Computed values

Compound  Symmetry  Case  Method  Result
lanthanum platinum iodide (LaPtI)  P-3m1  (0001) in-plane biaxial strain of +2.25%  rVV10  min. optical phonon freq. at Γ (imag. as negative) 42.32 1/cm
strontium scandium tin oxide (SrSc2SnO6)  R3  at p = 4 GPa  r2SCAN  static dielectric constant 14.3
Cr-Ir compound Cr2Ir  Fd-3m  -  PBEsol  theoretical E_gap 0.00 eV
Ta-Sn compound Ta3Sn  Pm-3n  (001) in-plane biaxial strain of -3.6%  r2SCAN+SOC  density of states N(E) averaged over approximately EF ± 0.2 eV 0.876 states/eV per atom; ΔE vs. the undeformed cell 56.19 meV per atom; average in-plane normal stress (+ tensile, − compressive) -15.14 GPa